[transition-state theory on optB88-vdW//r²SCAN+rVV10] α-cristobalite SiO2(101) with 4.9 Q³ silanols per nm², reaction O-H* + Ru(EtCp)2 → O-Ru(EtCp)* + EtCpH (Ru(EtCp)2 = bis(ethylcyclopentadienyl)ruthenium) at a full inhibitor layer of (dimethylamino)trimethylsilane (bound by SiMe3(NMe2) + H* → SiC3H9* + C2H7N; 2.5 per nm²), less one molecule per cell,, surface cell area 1.63 nm², p = 10 Pa (remark: not checked against measurements; the separated products may be too high; with estimated vibrations): Arrhenius desorption energy E_des of the gaseous product, T = 250 °C = 1.28 eV, base-10 logarithm of the product desorption rate constant in s⁻¹ at 250 °C = 5.4
[transition-state theory on HSE06-D3(BJ)//r²SCAN+rVV10] amorphous Si3N4 with 4.3 NH2 and 4.3 NH per nm², reaction N-H* + SiMe2(C2H4CF3)(NMe2) → N-SiMe2(C2H4CF3)* + HNMe2 (SiMe2(C2H4CF3)(NMe2) = (dimethylamino)dimethyl(3,3,3-trifluoropropyl)silane), 1.16 nm² cell, gas at 10 Pa (remark: not checked against measurements; its edge-sharing tetrahedra may be unusually reactive; one patch of a glass that a learned potential made; the slab has a lower form): Arrhenius desorption energy E_des of the gaseous product, T = 250 °C = 0.37 eV, base-10 logarithm of the product desorption rate constant in s⁻¹ at 250 °C = 12.5